First-principles data

Within r²SCAN+rVV10, the band of the Hf-Cl stretch of Cl bonded to Hf (one mode per cell) at the reacting site after the step O-H* + (O)2HfCl2* → (O)3HfCl* + HCl (earlier: HfCl4 binds at O-H and loses Cl as HCl, then the grafted group loses Cl as HCl to another O-H; one surface proton had also moved) on hydroxylated (001)-oriented monoclinic HfO2 surface with 7.6 × 10¹⁴ bridging OH/cm² (1.1 nm² surface cell) (remark: the product may have lower forms) is found to have an average length of the stretching bonds of 2.359 Å, a longitudinal Cartesian force constant between the bonded atoms of 13.7 eV/Å² and a contribution of the assigned motion to the band of 77 %.